Q: What does DFT-r2SCAN give for Ca<sub>3</sub>O<sub>8</sub>V<sub>2</sub> (C2/m)?
A: The magnetic moment per atom is 0.00 μB per atom.

Q: What does DFT-r2SCAN give for ordered Hg<sub>0.25</sub>Zn<sub>0.75</sub>Te (I-42m)?
A: The magnetic moment per atom is 0.00 μB per atom.

Task: estimate the DFT-r2SCAN result for SnO2 (I-42d).
Answer: magnetic moment per atom 0.00 μB per atom

Task: estimate the DFT-r2SCAN result for BeF<sub>6</sub>Li<sub>4</sub> (Cc).
Answer: magnetic moment per atom 0.00 μB per atom

Q: What does DFT-r2SCAN give for wolframite-type GaTaO4 (P2/c)?
A: The magnetic moment per atom is 0.00 μB per atom.

Q: What does r²SCAN+rVV10 give for BaAgTeF (P4/nmm)?
A: The magnetic moment per atom is 0.00 μB per atom.

Task: estimate the r²SCAN+rVV10 result for Se<sub>2</sub>Te<sub>4</sub>V<sub>3</sub> (C2/m) (remark: the magnetic order is undecided).
Answer: magnetic moment per atom 0.51 μB per atom

Q: What does DFT-r2SCAN give for SiB3 (Imma)?
A: The magnetic moment per atom is 0.00 μB per atom.